Relaxed structures from a DFT study of Ta at the coincidence interface of Ir(111) with β-Si3N4(0001)

They can include metastable forms and reference structures, such as a clean host or a free molecule. Learned potentials proposed many of the starting structures, and made any amorphous part.

A slab (Ir125N96Si72Ta, net moment 1 μB), relaxed in r2SCAN with the first 67 atoms held:
294
Lattice="13.5935 0 0 -6.7967 11.7723 0 0 0 34.08" pbc="T T F"
N 4.512 0.007 15.265
N 11.263 1.143 15.309
N 2.021 1.412 15.267
N 6.974 1.462 15.267
Si 5.238 1.579 15.294
N 4.63 4.959 15.343
N 0.153 5.286 15.309
N 8.916 5.365 15.309
N -2.256 8.92 15.267
N 1.944 9.202 15.343
N 6.962 9.406 15.343
Si -1.286 10.365 15.294
Si -4.009 11.622 15.294
Si -1.24 2.526 15.41
Si 9.57 3.73 15.41
Si -1.59 5.539 15.41
Si 5.612 6.444 15.424
Si 2.74 7.608 15.424
Si 5.184 9.514 15.424
N 11.308 3.931 15.517
N 4.512 7.856 15.495
Si 10.638 0.276 16.682
Si 7.883 1.437 16.733
Si 1.588 2.211 16.733
N 4.718 2.366 16.71
N 2.419 3.825 16.675
Si 4.221 4.007 16.731
Si 1.216 5.178 16.682
Si 8.479 6.34 16.682
N 6.784 6.451 16.665
N 2.16 6.59 16.665
N -4.545 8.058 16.675
Si -2.731 8.146 16.733
Si 7.99 9.528 16.731
Si 1.325 10.032 16.731
N -0.345 10.422 16.71
N 4.593 10.525 16.665
N -4.431 10.778 16.71
N 2.068 11.683 16.675
N -0.155 2.509 16.801
N 9.012 2.798 16.801
N -2.118 6.487 16.801
Ir 4.514 1.592 18.641
Ir 10.074 1.666 18.585
Ir 0.295 3.995 18.585
Ir 9.963 6.134 18.585
Ir -3.658 10.989 18.641
Ir -0.913 10.986 18.641
Ir -0.835 1.588 18.661
Ir 8.554 3.848 18.661
Ir 7.115 6.255 18.73
Ir -0.98 6.359 18.661
Ir 1.825 6.401 18.73
Ir 4.596 10.91 18.73
Ir 11.308 3.931 18.84
Ir 3.032 3.961 18.783
Ir 5.827 3.951 18.783
Ir 8.624 8.521 18.783
Ir 0.473 8.669 18.783
Ir 7.236 10.947 18.783
Ir 1.879 11.084 18.783
Ir 1.815 1.53 18.889
Ir 7.179 1.582 18.889
Ir 4.49 6.31 18.857
Ir 3.184 8.647 18.857
Ir 5.862 8.61 18.857
Ir -2.255 8.682 18.889
Ta 6.867 3.603 6.244
N 4.525 0.006 6.496
N 11.219 3.959 6.513
N 4.502 7.823 6.538
Si 5.172 1.721 6.588
Si 9.38 3.696 6.637
N 11.299 1.102 6.721
N 2.077 1.433 6.701
N 0.14 5.354 6.732
N -2.285 8.927 6.722
N 6.965 9.211 6.704
N 2.055 9.297 6.709
N 4.999 4.853 6.771
N 8.348 5.109 6.833
Si 2.838 0.036 6.923
N 6.944 1.741 6.856
Si 12.071 2.493 6.949
Si -1.452 5.349 6.969
Si 5.419 6.427 7.027
Si 2.798 7.904 6.963
Si 5.386 9.308 6.957
Si -1.498 10.308 6.955
Si 1.542 2.327 8.019
N 2.286 3.967 8.001
Si 1.189 5.359 8.044
N 9.041 7.821 8.039
Si 8 9.265 8.043
Si 10.801 0.212 8.051
N -0.256 2.563 8.128
Si 4.054 4.082 8.084
Si 8.284 6.23 8.127
N 2.319 6.776 8.144
Si -2.792 8.036 8.051
Si 1.516 10.162 8.056
N 4.7 10.314 8.149
N -0.255 10.412 8.133
N -4.524 10.708 8.12
N 2.238 11.77 8.059
Si 8.045 1.438 8.155
N 4.659 2.449 8.172
N 9.116 2.834 8.211
N -2.144 6.366 8.16
N 6.543 6.594 8.268
N 1.962 1.454 9.549
N -2.308 11.762 9.528
N 11.344 1.01 9.575
N 7.011 1.453 9.594
Si 5.238 1.618 9.567
Si -1.235 2.47 9.611
Si 9.547 3.751 9.602
N -2.264 3.927 9.569
N 4.54 4.968 9.573
N 0.232 5.419 9.571
N 8.783 5.363 9.594
Si -1.543 5.553 9.622
Si 2.72 7.693 9.63
N 4.493 7.879 9.583
N -2.262 8.856 9.566
N 1.961 9.288 9.57
N 7.023 9.339 9.569
Si 5.261 9.5 9.626
Si -1.257 10.322 9.6
Si -4.087 11.611 9.586
Si 5.532 6.436 9.684
N 9.046 0.007 11.017
Si 10.809 0.194 11.013
Si 8.006 1.449 11.02
Si 1.522 2.316 10.993
N -0.246 2.487 11.043
N 4.754 2.496 11.012
N 2.25 3.936 11.001
Si 4.015 4.11 11.012
Si 1.208 5.369 11.009
Si 8.324 6.236 11.028
N -2.051 6.413 11.047
N 2.241 6.816 11.045
N 9.039 7.856 11.014
Si -2.789 8.033 11.002
Si 7.996 9.294 11.011
Si 1.52 10.161 11.013
N -0.249 10.326 11.017
N 4.748 10.347 11.048
N -4.574 10.744 11.013
N 9.046 2.894 11.052
N 6.549 6.418 11.078
N 4.511 0.008 12.426
N 2.002 1.446 12.437
Si 5.237 1.631 12.445
N -2.275 8.886 12.442
Si -1.246 10.341 12.45
Si -4.053 11.6 12.444
N 11.326 1.046 12.457
N 7.011 1.465 12.454
Si -1.244 2.494 12.489
Si 9.545 3.748 12.493
N 11.311 3.932 12.509
N 4.528 4.972 12.463
N 0.21 5.387 12.454
N 8.804 5.363 12.466
Si -1.557 5.549 12.493
Si 5.554 6.422 12.516
Si 2.747 7.668 12.496
N 4.51 7.855 12.506
N 2.006 9.283 12.46
N 6.998 9.311 12.462
Si 5.23 9.478 12.496
Si 10.815 0.196 13.894
Si 8.012 1.448 13.883
Si 1.517 2.316 13.875
N -0.255 2.483 13.933
N 4.743 2.498 13.877
N 9.042 2.898 13.938
N 2.251 3.94 13.93
Si 4.03 4.117 13.905
Si 1.198 5.371 13.893
Si 8.322 6.229 13.899
N -2.044 6.414 13.934
N 6.561 6.425 13.931
N 2.248 6.798 13.921
N 9.032 7.857 13.933
Si -2.788 8.03 13.878
Si 7.987 9.309 13.904
Si 1.517 10.14 13.904
N -0.243 10.332 13.877
N 4.727 10.345 13.921
N -4.559 10.737 13.874
N 2.253 11.771 13.934
Ir 11.317 0.819 20.843
Ir 0.403 5.488 20.844
Ir 8.612 5.475 20.844
Ir 0.423 0.787 20.996
Ir 3.198 0.764 20.951
Ir 5.829 0.762 20.952
Ir 8.602 0.817 21.022
Ir -0.931 3.138 21.004
Ir 1.762 3.138 21.02
Ir 4.485 3.136 20.956
Ir 9.948 3.147 21.004
Ir 7.238 3.155 20.995
Ir -2.279 5.496 21.004
Ir 3.112 5.493 20.971
Ir 5.866 5.467 20.985
Ir -3.624 7.824 21.019
Ir -0.919 7.839 20.997
Ir 7.252 7.818 20.971
Ir 1.772 7.871 20.983
Ir 4.512 7.851 21.02
Ir -4.985 10.185 20.954
Ir 0.443 10.232 20.955
Ir 3.17 10.242 20.972
Ir 5.899 10.217 20.985
Ir -2.286 10.257 20.953
Ir 1.791 -0.001 23.196
Ir 4.512 0.003 23.216
Ir 7.23 0.009 23.179
Ir 9.955 -0.001 23.189
Ir 0.422 2.351 23.202
Ir 3.149 2.354 23.18
Ir 5.869 2.363 23.197
Ir 8.591 2.372 23.204
Ir 11.303 2.352 23.187
Ir -0.918 4.71 23.184
Ir 1.793 4.722 23.189
Ir 4.499 4.707 23.186
Ir 7.221 4.724 23.196
Ir 9.948 4.72 23.185
Ir -2.273 7.059 23.204
Ir 0.449 7.069 23.196
Ir 3.142 7.075 23.193
Ir 5.87 7.054 23.193
Ir 8.582 7.062 23.19
Ir -3.638 9.418 23.178
Ir -0.92 9.421 23.196
Ir 1.795 9.436 23.186
Ir 4.526 9.426 23.194
Ir 7.243 9.414 23.186
Ir 5.867 11.762 23.195
Ir 1.791 1.57 25.412
Ir 4.506 1.572 25.39
Ir 7.227 1.578 25.413
Ir 9.952 1.58 25.392
Ir 12.665 1.572 25.403
Ir 0.427 3.929 25.391
Ir 3.143 3.927 25.394
Ir 5.871 3.93 25.4
Ir 8.589 3.933 25.403
Ir 11.309 3.928 25.403
Ir -0.921 6.281 25.403
Ir 1.788 6.282 25.404
Ir 4.51 6.282 25.403
Ir 7.235 6.279 25.404
Ir 9.953 6.277 25.393
Ir -2.279 8.638 25.413
Ir 0.435 8.637 25.401
Ir 3.154 8.639 25.401
Ir 5.874 8.636 25.402
Ir 8.597 8.629 25.395
Ir -3.639 10.988 25.391
Ir -0.924 10.999 25.39
Ir 1.797 11.002 25.395
Ir 4.514 10.998 25.404
Ir 7.23 10.991 25.4
Ir 0.436 0.785 27.582
Ir 3.156 0.786 27.575
Ir 5.87 0.786 27.576
Ir 8.59 0.795 27.575
Ir 11.305 0.787 27.575
Ir -0.929 3.146 27.576
Ir 1.787 3.139 27.573
Ir 4.513 3.146 27.56
Ir 7.228 3.143 27.579
Ir 9.953 3.146 27.577
Ir -2.284 5.491 27.577
Ir 0.439 5.495 27.576
Ir 3.149 5.498 27.569
Ir 5.871 5.494 27.576
Ir 8.591 5.501 27.576
Ir -3.638 7.85 27.573
Ir 7.231 7.848 27.569
Ir -0.926 7.855 27.579
Ir 1.79 7.852 27.575
Ir 4.513 7.852 27.576
Ir -5.006 10.206 27.56
Ir -2.285 10.209 27.578
Ir 0.437 10.205 27.56
Ir 3.155 10.209 27.569
Ir 5.876 10.21 27.575
